Calculated properties

DFT-PBEsol predicts that tetragonal ZnTl₂F₄ [I4/mmm] (-1% biaxial strain in the (001) plane) has a volume of 16.4 Å³ per atom.